HSE06 predicts that N substituting for O in InGaZnO₄ (P2/m) (Ga and Zn ordered in rows, charge +1, spin 1, on the O site with 2 Ga and 2 Zn at a mean 1.99 Å, about Cs symmetry, nucleus: In with 6 O at 2.15 to 2.25 Å, 3.12 Å from the atom with the most spin) (remark: this charge is never the stable one; the isotropic part lacks core polarization) has a ¹¹⁵In isotropic hyperfine constant of -23.5 MHz and a ¹¹⁵In anisotropic HF coupling A_aniso (A∥ = A_iso + 2A_aniso) of -0.16 MHz.
harmonic transition-state theory on optB88-vdW//rev-vdW-DF2 predicts that the reaction MoO2Br2* + Al* → MoO2Br* + AlBr* on Mo(110) (remark: the same calculation in rev-vdW-DF2 missed its lab check on barriers; close to its periodic image, so may depend on the cell's size) has a log10 of the forward reaction rate per site in s⁻¹ at unit coverages and 200 °C of 3.4, a log10 of the forward reaction rate per site in s⁻¹ at unit coverages and 300 °C of 5.1, a log10 of the forward reaction rate per site in s⁻¹ at unit coverages and 400 °C of 6.2 and a 300 °C reverse rate constant per site at unit coverages, log10(k/s⁻¹) of 6.6.
PBEsol predicts that the 4-formula-unit SrTiO₃ perovskite supercell with 1 La substituted for Sr and 1 Al for Ti (most stable candidate in the search, (001) layer of P2 symmetry locked in plane to the SrVO₃ lattice) (remark: not checked against measurements; for one orientation of the dopants) has a strain energy referenced to the fully relaxed, stress-free cell of 9.5 meV per formula unit, an average in-plane stress (tensile positive) of -3.0 GPa and an imposed biaxial strain (positive values are tensile) of -1.28 %.
r2SCAN+rVV10//rev-vdW-DF2 predicts that the reaction Ru(dmbd)* → Ru(CH3C(CH2)C(CH2)CH2)* + H* on Ru/Si-terminated CsCl-type RuSi(110) (dmbd: 2,3-dimethylbutadiene) (remark: this method puts whole depositions too far uphill) has a surface reaction energy ΔE, each adsorbate in its own cell of 0.43 eV.